DFT results

When ordered Mg₀.₁₂₅Cd₀.₁₂₅Hg₀.₅Zn₀.₂₅Te in Cm, #8 is calculated with GGA-PBEsol, the ΔE_mix vs. P3m1 CdHg₂ZnTe₄ and P3m1 MgHg₂ZnTe₄ is 0.259 meV/atom.